Simulation summary

- ordered Zr0.25Ti0.75 (space group P6_3/mmc, no. 194), (21-32) face: GGA-PBEsol vacuum work function 3.58 eV
- ZnNi6W (space group Cmmm, no. 65), (0 2 1) face: r²SCAN vacuum work function 4.81 eV
- YRh5 (space group P6/mmm), (10-12) surface: r²SCAN vacuum work function 4.29 eV
- TaTiN3 (space group Pnma, no. 62), (1 0 2) face: r²SCAN vacuum work function 5.76 eV
- V (space group Im-3m), (411) surface: r²SCAN vacuum work function 3.81 eV; vs expt.: V (bcc, Im-3m): work function 4.3 eV (photoelectric emission)
- Co2FeB (space group Pnma, no. 62), (0 0 1) face: r²SCAN vacuum work function 4.57 eV
- ZnHf3N (space group Cmcm, no. 63), (0 1 0) face: r²SCAN vacuum work function 4.55 eV
- Co2PdNb4S12 (space group C2/m), (40-3) surface, no spin: r²SCAN+rVV10 vacuum work function 5.99 eV
- MnVB3 (space group Cmcm, no. 63), (1 1 1) face: r²SCAN vacuum work function 4.71 eV
- InMgSc3 (space group Cmcm, no. 63), (1 0 0) face: r²SCAN+rVV10 vacuum work function 3.71 eV
- Ir3Y5 (space group P4/ncc, no. 130), (1 0 2) face: r²SCAN vacuum work function 3.23 eV
- Pd2BiTe3 (space group P2_1, no. 4), (1 0 -2) face: r²SCAN vacuum work function 4.75 eV
- TiCu3 (space group Pmmn), (100) surface: r²SCAN vacuum work function 4.63 eV
- Nb2O3 (niobium(III) oxide) (space group C2/c, no. 15), (2 0 1) face: r²SCAN vacuum work function 4.50 eV
- Pd2SrSb2 (space group P4/nmm, no. 129), (2 0 1) face: r²SCAN+rVV10 vacuum work function 3.82 eV
- IrNi3La2 (space group R-3m, no. 166), (11-23) face, nonmagnetic calculation: r²SCAN vacuum work function 2.55 eV
- Lu3Ge4 (space group Cmcm), (114) surface: r²SCAN vacuum work function 3.83 eV
- Ti3Sc2Si4 (space group P2_1/c, no. 14), (0 0 1) face: r²SCAN+rVV10 vacuum work function 3.73 eV
- ZnCu2Y2 (space group Immm, no. 71), (0 0 1) face: r²SCAN+rVV10 vacuum work function 2.60 eV
- InHo2 (space group P6_3/mmc, no. 194), (10-12) face: r²SCAN vacuum work function 3.47 eV
- AlAuTi2 (space group P4/mmm, no. 123), (2 1 1) face: r²SCAN vacuum work function 4.05 eV
- Tc3Th5 (space group P6_3/mcm, no. 193), (10-12) face: GGA-PBEsol vacuum work function 3.34 eV
- InIrLu2 (space group Fm-3m, no. 225), (1 1 0) face: r²SCAN vacuum work function 3.88 eV
- PbAu5K3 (space group Imma, no. 74), (1 0 1) face: r²SCAN vacuum work function 2.65 eV
- Co3Mn5 (space group Cmmm, no. 65), (1 1 1) face: r²SCAN vacuum work function 3.90 eV
- ReCr4 (space group I4/m, no. 87), (3 1 0) face: r²SCAN vacuum work function 4.92 eV
- CuTi5Sb3 (space group P6_3/mcm, no. 193), (0001) face: r²SCAN+rVV10 vacuum work function 3.52 eV
- distorted-rutile niobium dioxide (space group I4_1/a, no. 88), (1 0 0) face: r²SCAN vacuum work function 3.89 eV
- Co3Al2B2 (space group Cmmm), (111) surface: r²SCAN vacuum work function 4.93 eV
- Al2Ta3N (space group P4_132, no. 213), (1 1 0) face: r²SCAN vacuum work function 4.23 eV
- Hf4In5Al (space group P4/m), (130) surface: r²SCAN+rVV10 vacuum work function 4.15 eV
- Zr3GeO (space group Cmcm, no. 63), (0 1 0) face: r²SCAN vacuum work function 3.51 eV